Simulation summary

r2SCAN+rVV10 predicts that the reaction Y-O + HF → Y-F + H-O of one molecule with one Y-O bond in amorphous Y2O3 (at one 2.32 Å bond picked for a low transition state, with the attacked Y bonded to 6 O, and the leaving O to 3 Y at angles of 96° and 131° to the bond, in the product) (remark: a learned potential made the glass; other bonds change too; the molecule falls apart with no barrier) has a distance from the attacked Y to the leaving O of 3.36 Å, a distance from the attacked Y to the molecule's F of 2.38 Å, a distance from the molecule's F to the transferred H of 1.50 Å and a distance from the leaving O to the transferred H of 0.99 Å.